Calculated properties

Formula, Symmetry, Method, Result
Au5Ga2Sb2, P-1, r2SCAN meta-GGA, D(E_F) 0.35 per eV per atom
Ba₄Pt, "Cmce, #64", r2SCAN+rVV10, spontaneous magnetization 0.014 T; spin polarization ratio at the Fermi level -7 %
Li₂UMoO₆, "P1, #1", r2SCAN+U, Néel temperature T_N 37 K; T_MF 50 K; paramagnetic Curie–Weiss temperature 46 K; magnon bandwidth 21 meV; speed of the fastest magnons 2.2 km/s; minimum spin-wave velocity 0.79 km/s
Sr₈Pt₂In, "C2/m, #12", r2SCAN meta-GGA, principal EFG component V_zz at the In site -1.53 ×10²¹ V/m²; EFG asymmetry parameter η at the In site 0.58; In quadrupolar coupling magnitude 28.6 MHz; maximum indium nuclear quadrupole resonance (NQR) frequency 4.64 MHz